{"compound": "In3Ga3AlAs7", "space_group": "P1", "system": "neutral As vacancy (site 4 of 7), 28-atom cell", "method": "r2SCAN", "mean radial shift ⟨Δr⟩ of the defect's first neighbours (negative if inward) [Å]": -0.171, "largest displacement of a host atom [Å]": 0.946}
{"compound": "trigonal Ba3MnSn2O9", "space_group": "P-3m1", "method": "PBEsol+DMFT", "largest long-lived d-shell local moment in the paramagnetic state [μB]": 3.003, "largest instantaneous d-shell magnetic moment [μB]": 3.200}